Computed values

rhombohedral ZnMg₆Se₇ in No. 166
functional: DFT (PBEsol)
remark: without LO-TO splitting
highest optical phonon frequency at Γ: 330 cm-1